DFT results

Crystal  Space group  System  Functional  Mean surface energy γ [J/m2]  Mean tensile surface stress τ (in-plane average) [N/m]
kesterite-type Cu2ZnGeTe4  -  (101) surface, top layer half a plane of Cu, then Te and Zn and, on the other side, top layer half a plane of Cu, then Te, Cu, Te and Ge  r2SCAN+rVV10  0.58  0.0
HoB12  Fm-3m  (111) surface, top layer 3 B, then Ho and, on the other side, top layer 6 B, then 3 B  r2SCAN  3.09  0.9
HfZr2NiRh2Al3  Amm2  (011) surface, ending in Rh over Hf and, on the other side, ending in Al over ZrNiAl, Al, Rh and Zr  r2SCAN  2.09  0.6
CaPd5  P6/mmm  (10-11) surface, top layer half a plane of Pd, then Pd and Pd and, on the other side, top layer half a plane of Pd, then CaPd2  r2SCAN  1.48  1.3
YZn12  I4/mmm  (110) surface, top layer 2 Zn, then 2 Zn and 2 Zn and, on the other side, top layer 2 Zn, then 2 Zn and YZn2  r2SCAN  1.34  1.9
Hf2CuAu  P4mm  (001) surface, top layer Au, then Hf and, on the other side, top layer Cu, then Hf  r2SCAN  1.65  2.5
Sc16O15  R-3m  (10-11) surface, top layer half a plane of Sc, then half a plane of O, 4 Sc, 4 O, 4 Sc and 4 O and, on the other side, top layer half a plane of O, then half a plane of Sc and 3 O  r2SCAN  1.31  1.1
Ti4CO  I41md  (101) surface, top layer Ti, then Ti2O, Ti and C and, on the other side, top layer O, then Ti and Ti2C  r2SCAN  2.12  1.0